Calculated properties

* amorphous phase of In-Ga-Zn-O with 10:1:1 cation stoichiometry, In atom (with a share of the trapped electrons; neighbours O at 2.15, 2.16, 2.26 and 2.28 Å; nearest metal In at 3.10 Å; 4.09 Å from the defect) at interstitial H (charge -1; as a hydroxyl; nearest metals In at 2.7 Å, In at 2.8 Å, Zn at 2.9 Å, In at 3.2 Å and In at 3.3 Å): HSE06 ΔSCF on r2SCAN geometries (remark: not checked against measurements; a learned potential made the glass; it may ionize in a larger cell; metals trap two of the electrons, and in HSE06 such forms are almost never as stable as charge +1; without the cell's charged background, about 0.2 eV higher per unit of positive charge) core-level In 3d binding-energy shift (relative to its element's mean in the defect-free film) -0.17 eV
* amorphous In-Zn oxide (In:Zn = 5:1), In atom (with a share of the trapped electrons; neighbours O at 2.07, 2.15, 2.23 and 2.62 Å; H at 2.18 Å; nearest metal In at 2.97 Å; 1.72 Å from the defect) at an O vacancy holding one H (charge -1; as H on metal; the missing O was bonded to 4 In; nearest metals In at 1.7 Å, In at 2.4 Å, In at 2.4 Å, In at 2.8 Å and Zn at 3.4 Å): LAK ΔSCF on r2SCAN geometries (remark: not checked against measurements; a learned potential made the glass; metals trap two of the electrons, and in HSE06 such forms are almost never as stable as charge +1; without the cell's charged background, about 0.2 eV higher per unit of positive charge) core-level In 3d binding-energy shift (relative to its element's mean in the defect-free film) -0.25 eV
* a-In-Ga-O (cation ratio In:Ga = 3:1), nearest metal to an H on metal at interstitial H (charge -1): HSE06 ΔSCF on r2SCAN geometries (remark: not checked against measurements; a learned potential made the glass; without the cell's charged background, about 0.2 eV higher per unit of positive charge; some sites may ionize in a larger cell; some sites aren't minima in HSE06; some sites include a lasting rearrangement of the glass; most sites probably have a lower form) core-level In 3d binding-energy shift (relative to its element's mean in the defect-free film, mean over 26 sites where that is In) -0.23 eV, core-level In 3d binding-energy shift (relative to its element's mean in the defect-free film, lowest of 26 sites where that is In) -0.68 eV, core-level In 3d binding-energy shift (relative to its element's mean in the defect-free film, highest of 26 sites where that is In) 0.23 eV, core-level In 3d binding-energy shift (relative to its element's mean in the defect-free film, mean over the 10 sites where it's bonded to 4 O and 1 H) -0.02 eV, core-level In 3d binding-energy shift (relative to its element's mean in the defect-free film, mean over the 14 sites where it's bonded to 5 O and 1 H) -0.39 eV
* amorphous phase of In-Ga-Zn-O with 2:1:3 cation stoichiometry, In atom (with a share of the trapped electrons; neighbours O at 2.12, 2.37, 2.39, 2.40 and 2.50 Å; nearest metal Zn at 2.70 Å; 2.66 Å from the defect) at interstitial H (charge -1; as a hydroxyl; nearest metals Zn at 2.5 Å, Zn at 2.5 Å, In at 2.7 Å, Ga at 2.7 Å and Zn at 3.2 Å): r2SCAN ΔSCF (remark: not checked against measurements; a learned potential made the glass; it may ionize in a larger cell; metals trap two of the electrons, and in HSE06 such forms are almost never as stable as charge +1; without the cell's charged background, about 0.2 eV higher per unit of positive charge) core-level In 3d binding-energy shift (relative to its element's mean in the defect-free film) -0.65 eV
* a-In-Ga-O (cation ratio In:Ga = 1:1), In atom (neighbours O at 2.05, 2.08, 2.17 and 2.24 Å; H at 1.75 Å; nearest metal Ga at 3.14 Å; 1.75 Å from the defect) at an O vacancy with one H 3.4 Å away (charge -1; as H on metal; the missing O was bonded to 3 In and 1 Ga; the metals nearest to the vacant site are In at 1.5 Å, In at 2.0 Å, Ga at 2.2 Å, In at 3.3 Å and Ga at 3.6 Å): LAK ΔSCF on r2SCAN geometries (remark: not checked against measurements; a learned potential made the glass; metals trap two of the electrons, and in HSE06 such forms are almost never as stable as charge +1; without the cell's charged background, about 0.2 eV higher per unit of positive charge) core-level In 3d binding-energy shift (relative to its element's mean in the defect-free film) -0.27 eV
* amorphous phase of In-Ga-Zn-O with 5:1:6 cation stoichiometry, In atom (with a share of the trapped electrons; neighbours O at 2.11, 2.16, 2.22, 2.34 and 2.42 Å; nearest metal In at 2.90 Å; 2.87 Å from the defect) at interstitial H (charge -1; as a hydroxyl; nearest metals Zn at 2.3 Å, Zn at 2.4 Å, Zn at 2.5 Å, In at 2.9 Å and Zn at 2.9 Å): HSE06 ΔSCF on r2SCAN geometries (remark: not checked against measurements; a learned potential made the glass; it may ionize in a larger cell; metals trap two of the electrons, and in HSE06 such forms are almost never as stable as charge +1; includes a lasting rearrangement of the glass; without the cell's charged background, about 0.2 eV higher per unit of positive charge) core-level In 3d binding-energy shift (relative to its element's mean in the defect-free film) -0.47 eV
* amorphous Al2O3 on amorphous In3GaZn2O8, In atom (bonded to 4 O at 1.99 to 2.23 Å; 2.6 Å from the defect's centre; 7.2 Å into the amorphous In3GaZn2O8 from the other interface) at an O vacancy (charge +2; 5.2 Å into the amorphous In3GaZn2O8 from the interface) in a stack: PBEsol ΔSCF on HSE06 geometries (remark: atoms' shifts narrowly missed their lab check; one small model of the interface; includes a wider rearrangement of the stack) core-level In 3d binding-energy shift (relative to the same atom without the defect) 0.68 eV, initial-state part of the In 3d shift (relative to the same atom without the defect) 0.75 eV, final-state (screening) part of the In 3d shift (relative to the same atom without the defect) -0.07 eV
* amorphous phase of In-Ga-Zn-O with 4:2:3 cation stoichiometry, nearest metal to an H on metal at an O vacancy holding one H (charge -1; with two electrons trapped on metals): r2SCAN ΔSCF (remark: not checked against measurements; a learned potential made the glass; without the cell's charged background, about 0.2 eV higher per unit of positive charge; most sites may ionize in a larger cell; some sites include a lasting rearrangement of the glass; most sites are probably less stable than at charge +1) core-level In 3d binding-energy shift (relative to its element's mean in the defect-free film, mean over 6 sites where that is In) 0.13 eV, core-level In 3d binding-energy shift (relative to its element's mean in the defect-free film, lowest of 6 sites where that is In) -0.28 eV, core-level In 3d binding-energy shift (relative to its element's mean in the defect-free film, highest of 6 sites where that is In) 0.53 eV